DFT results

monoclinic SO3 (sulphur trioxide) (space group P21/c, monoclinic), shear strain of +2.25% between the [001] and [010] directions; rev-vdW-DF2; strong optical absorption onset E_onset at 10 μm⁻¹ 6.039 eV; reflectivity at 589 nm 7.927 %; n(589 nm) 1.784; optical extinction coefficient at a wavelength of 589 nm 0.000; n(193 nm) 2.452; optical extinction coefficient at a wavelength of 193 nm 0.266
monoclinic Mg2Pt2Ga3 (space group C2/m, monoclinic); PET-OMat-S (machine-learned potential); E_f -0.64 eV/atom